First-principles data

CdGa4Sb4Te4Zn3 [Cm, No. 8], (211) face
functional: r2SCAN+rVV10
surface energy per unit area: 0.6 J/m^2